Calculated properties

BeCdSe2 [Pmc2_1, orthorhombic] / PBEsol / bulk elastic modulus 63 GPa